{"compound": "Hf3Ti3CoSb2", "space_group": "P-62m", "method": "OFR2", "computed band gap [eV]": 0.0}